DFT results

| crystal | symmetry | method | share of electron resistivity from LA and TA phonon scattering (nearest 5%) [%] | electron transport relaxation time τ_e [fs] | electron mobility along the highest-mobility axis (full matrix elements) [cm2/V·s] | magnitude of the Seebeck coefficient at an electron concentration of 10¹⁸ cm⁻³ in that model [μV K⁻¹] | n-type density-of-states effective mass from HSE06 bands [m₀] | basal-plane electron mobility (tetragonal, trigonal or hexagonal crystal) [cm2/V·s] |
|---|---|---|---|---|---|---|---|---|
| AgCd2InS4 | I-42m | PBEsol, with HSE06's band energies | 5 | 55 | 540 | 230 | 0.17 | 530 |